DFT results

crystal  case  method  remark  result
α-cristobalite SiO2(101) with 4.9 Q³ silanols/nm²  Cl atom (bonded to Sn; 1.4 Å above the adsorbate-free surface's top heavy atom; one of 3 alike) of intact adsorbed SnCl4, adsorbate coverage of 0.61 per nm²  PBEsol ΔSCF on r2SCAN+rVV10 geometries  its lab check passed, but had no case like this  chlorine 2p3/2 ionisation energy referred to the adsorbate-free surface's vacuum level after calibration against a single measured line 205.17 eV
β-Si3N4(0001) surface with 6.0 NH2 and 6.0 NH groups per nm²  Cl atom (in Cl4Si2; bonded to Si; Cl-Si 2.17 Å) of the adsorbed product of the step N-H* + N-Si(SiCl3)Cl2* → (N)2Si(SiCl3)Cl* + HCl (earlier: Si2Cl6 binds at N-H and loses Cl as HCl; SiCl3 = trichlorosilyl), adsorbate coverage of 0.67 per nm²  PBEsol ΔSCF on r2SCAN+rVV10 geometries  its lab check passed, but had no case like this; the product may have lower forms  chlorine 2p3/2 ionisation energy referred to the adsorbate-free surface's vacuum level after calibration against a single measured line 202.21 eV
clean NiSi(010) surface (indexed in Pnma with b as the shortest axis)  Cl atom (bonded to Si of the surface) of reacted MoOCl4 (split into Cl3MoO (on Ni and Si) and Cl (on Si)), adsorbate coverage of 0.89 per nm²  PBEsol ΔSCF on r2SCAN+rVV10 geometries  its lab check passed, but had no case like this; the thin slab distorts; the surface is metastable, as it has a lower form; other products may be lower  Cl 2p3/2 core-level binding energy relative to EF (calibrated against one experimental peak) 198.44 eV
clean α-Al2O3(0001)  Cl atom (bonded to Al of the surface; one of 3 alike) of reacted PCl3 (split into P (on O) and 3 × Cl (on Al)), adsorbate coverage of 0.73 per nm²  PBEsol ΔSCF on r2SCAN+rVV10 geometries  its lab check passed, but had no case like this; other products may be lower  chlorine 2p3/2 ionisation energy referred to the adsorbate-free surface's vacuum level after calibration against a single measured line 203.47 eV
bare monoclinic HfO2(-111)  Cl atom (bonded to 2 Hf of the surface) of reacted Cl2 (split into Cl (on O) and Cl (on Hf)), coverage 0.76 per nm²  r2SCAN ΔSCF on r2SCAN+rVV10 geometries  its lab check passed, but had no case like this; other products may be lower  chlorine 2p3/2 ionisation energy referred to the adsorbate-free surface's vacuum level after calibration against a single measured line 203.45 eV
pristine molybdenum (110) substrate  Cl atom (in ClTi; bonded to Ti, and to Mo of the surface) of the adsorbed product of the step TiCl2* → TiCl* + Cl* (earlier: TiCl4 dissociates at its bond to Cl, then the fragment gives Cl to the face), adsorbate coverage of 0.89 per nm²  PBEsol ΔSCF on r2SCAN+rVV10 geometries  its lab check passed, but had no case like this; the product may have lower forms  Cl 2p3/2 core-level binding energy relative to EF (calibrated against one experimental peak) 198.94 eV
amorphous InGaZnO4 bearing 6.9 OH groups per square nanometer  Cl atom (bonded to Hf; accepting an H bond from O; Cl-Hf 2.43 Å) of intact adsorbed HfCl4, adsorbate coverage of 0.86 per nm²  HSE06 ΔSCF on r2SCAN+rVV10 geometries  its lab check passed, but had no case like this; one small patch, and a learned potential made the glass; the surface is metastable, as it has a lower form; a bond of the surface opens  chlorine 2p3/2 ionisation energy referred to the adsorbate-free surface's vacuum level after calibration against a single measured line 202.43 eV
pristine ruthenium (0001) substrate  Cl atom (in AlCl2; bonded to Al, and to Ru of the surface) of reacted AlCl3 (split into AlCl2 (on Ru) and Cl (on Ru)), adsorbate coverage of 0.99 per nm²  PBEsol ΔSCF on r2SCAN+rVV10 geometries  its lab check passed, but had no case like this; other products may be lower  Cl 2p3/2 core-level binding energy relative to EF (calibrated against one experimental peak) 198.56 eV
Ir(111), with a quarter layer of O in fcc hollows (2×2)  Cl atom (bonded to Ir of the surface) of adsorbed atomic Cl, coverage 0.98 per nm²  RPBE ΔSCF on r2SCAN+rVV10 geometries  -  Cl 2p3/2 core-level binding energy relative to EF (calibrated against one experimental peak) 196.98 eV
H-covered Si(100)-p(2×1) with all dimers doubly occupied (one H per dimer Si)  Cl atom (bonded to Al; one of 3 alike) of intact adsorbed AlCl3, adsorbate coverage of 0.85 per nm²  HSE06 ΔSCF on r2SCAN+rVV10 geometries  its lab check passed, but had no case like this  chlorine 2p3/2 ionisation energy referred to the adsorbate-free surface's vacuum level after calibration against a single measured line 203.89 eV
bare RuAl(110)  Cl atom (bonded to Sn, and to Ru of the surface; Cl-Sn 2.78 Å, Cl-surface Ru 2.40 Å) of intact adsorbed SnCl4, coverage 1.00 per nm²  RPBE ΔSCF on r2SCAN+rVV10 geometries  its lab check passed, but had no case like this; partly dissociated, with a bond stretched by over 18%; at best metastable, as a reacted form is lower  Cl 2p3/2 core-level binding energy relative to EF (calibrated against one experimental peak) 197.68 eV
hydroxylated monoclinic ZrO2(-111), with 4.5 bridging OH per nm²  Cl atom (bonded to Hf, and to Zr of the surface; one of 2 alike) of intact adsorbed HfCl4, coverage 0.75 per nm²  HSE06 ΔSCF on r2SCAN+rVV10 geometries  its lab check passed, but had no case like this; a bond of the surface opens  chlorine 2p3/2 ionisation energy referred to the adsorbate-free surface's vacuum level after calibration against a single measured line 203.56 eV